Calculated properties

DFT (r2SCAN) run on NbCo6Al5 (space group Cmmm), (010) surface, 6.1 Å film (remark: doubtful) finished: largest local spin magnetic moment μ_spin = 0.960 μB
DFT-PBEsol run on Hg2SSeTe2Zn2 (space group P1) finished: density ρ = 6.825 g/cm^3, mean nearest-neighbor separation = 2.498 Å, unit cell dimension a = 8.173 Å, cell parameter along the b axis = 8.183 Å, cell length c = 8.494 Å, mean interatomic distance between zinc and its 4 nearest neighbouring atoms = 2.519 Å
B3PW91 run on O2Si (space group C2/m) finished: calculated largest spacing between adjacent energy levels near the Fermi level = 7.977 eV, calculated ε(lowest unoccupied) − ε(highest occupied) = 7.977 eV [measured: O2Si (phase not stated): band gap = 9.0 eV (300 K)]
HSE12s run on CaMgY2 (space group P4/mmm) finished: DOS near EF (about ±0.2 eV) = 0.769 states/eV per atom, average band velocity magnitude at EF = 2.453 10⁵ m/s
DFT-PBEsol run on AlCo5Ir4Pt2 (space group I4/mmm) (remark: doubtful) finished: DOS near EF (about ±0.4 eV) = 1.203 states/eV per atom, spin polarization ratio near the Fermi energy = -6.91 %, Voigt–Reuss–Hill shear modulus = 137.5 GPa, Young's modulus (Voigt–Reuss–Hill average) = 351.3 GPa, highest Γ-point phonon frequency of the simulation cell = 349.1 cm-1, largest local spin magnetic moment μ_spin = 1.620 μB
PET-OMAD-S (machine-learned potential) run on Pt4Ta3(110) (space group I4/mmm), 11.9-Å-thick slab finished: surface formation energy = 2.05 J m⁻²
DFT (r2SCAN) run on ordered BaIn3.5Al0.5 (space group P-4m2), neutral indium monovacancy (V_In) (site 3 of 5), 30-atom simulation cell finished: avg. 1NN radial relaxation around the defect (+ outward, − inward) = -0.247 Å, max. displacement of host atoms = 0.248 Å
DFT (r2SCAN) run on CoPdTiZr(110) (space group P4mm), 8.3-Å-thick slab finished: DOS near EF (about ±0.2 eV) = 0.829 states/eV per atom
revPBE0 run on ZnAt2 (space group I-42d), neutral At-on-Zn antisite, 30-atom cell (remark: doubtful) finished: calculated largest spacing between adjacent energy levels near the Fermi level = 2.008 eV
MACE-MPA-0 (machine-learned potential) run on NbRh8(001) (space group I4/mmm), 3.8-Å-thick slab finished: surface formation energy = 2.24 J m⁻²
PBEsol+DMFT run on IrRhZnGa (space group F-43m), Pd substituting for Ir, 25% Pd finished: highest long-lived on-site d-electron moment in the paramagnetic (PM) phase = 0.044 μB, max. d-shell μ_inst = 1.116 μB
optB86b-vdW run on Al2Ga3In2N7 (space group Cm), neutral nitrogen monovacancy (V_N) (next to 2 Al, 1 Ga and 1 In), 42-atom supercell, referenced to the pure elements (remark: doubtful: it includes the strain energy of another functional's geometry) finished: E_form = 4.03 eV
DFT (r2SCAN) run on S4SnTi (space group I-4), aluminum dopant on a titanium site (Al_Ti), 1/5 substitution finished: substitution energy = 1.93 eV
DFT (LDA) run on ordered GaP0.875As0.125 (space group P1), neutral arsenic-on-phosphorus antisite (As_P) (site 4 of 7), 32-atom simulation cell finished: calculated largest spacing between adjacent energy levels near the Fermi level = 1.359 eV, calculated ε(lowest unoccupied) − ε(highest occupied) = 1.359 eV
DFT (r2SCAN) run on Nb2Mn3Ge (space group R-3m) (remark: doubtful) finished: Voigt–Reuss–Hill shear modulus = 111.9 GPa, Young's modulus (Voigt–Reuss–Hill average) = 266.1 GPa, single-crystal elastic constant C11 = 293.6 GPa, single-crystal elastic constant C12 = 35.35 GPa, single-crystal elastic constant C13 = 72.78 GPa, single-crystal elastic constant C33 = 343.6 GPa
DFT-PBEsol run on CrHf2N4Ti(100) (space group I-4m2), 10.9-Å-thick slab finished: magnetization M = 0.31 μ_B/atom